Calculated properties

Calculations on the band of the Si-O stretch of OH bonded to Hf and Si (mixed with the motion of the slab's own bonds; one mode per cell) at the reacting site after the step Hf-O-H* + ZrCl4 → Hf-O-ZrCl3* + HCl (earlier: HfCl4 binds at O-H and loses Cl as HCl, then H2O replaces the grafted group's Cl with OH, releasing HCl (three times)) on Q³ α-cristobalite SiO2(101) surface (4.9 SiOH nm⁻²) (1.6 nm² cell) with DFT (PBEsol) (remark: the product may have lower forms) yield an average interatomic distance in the bonds that stretch of 1.694 Å.